formula, case, method, remark, smallest-magnitude principal component of A(⁸⁹Y) [MHz], intermediate-magnitude principal value of the ⁸⁹Y hyperfine tensor [MHz], largest-magnitude principal value of the ⁸⁹Y hyperfine tensor [MHz]
bixbyite yttrium(III) oxide, "defect pair of an O interstitial and interstitial H, charge 0, spin 1/2, about C1 symmetry, nucleus: Y with 7 O at 2.25 to 2.36 Å, 2.25 Å from the atom with the most spin", HSE06 hybrid DFT, this charge is never the stable one; the isotropic part lacks core polarization, 7.29, 8.74, 9.25